Simulation summary

We ran r2SCAN meta-GGA on CaMgBe$_2$H$_8$ in P-3 and found that its absolute value of the nuclear quadrupole coupling constant of magnesium is 5.27 MHz, its highest-frequency Mg NQR line is 1.58 MHz, its main component V$_{zz}$ of the EFG tensor at Be is -0.032 ×10²¹ V/m², its EFG asymmetry parameter η at the Be site is 0.00, its absolute value of the nuclear quadrupole coupling constant of beryllium is 0.041 MHz and its highest-frequency Be NQR line is 0.021 MHz.